Calculated properties

cubic intermetallic NbVW2 (space group No. 225) / rev-vdW-DF2 / volume 15.6 Å³/atom